DFT results

Formula  Symmetry  Functional  Formation energy from the elements [eV per atom]
Al5AsBi2P2  I-4m2  HSE06  -0.3
AgInSe4Sn  I-4  PET-OMat-S (machine-learned potential)  -0.4